First-principles data

According to r2SCAN on PBEsol geometries, randomly placed W atoms on Mo sites in Mo [Im-3m] (6.0 per 100 lattice sites) has an approximate Mo share of the projected DOS at the Fermi level of 95 % and an approximate W share of the projected DOS at the Fermi level of 5 %.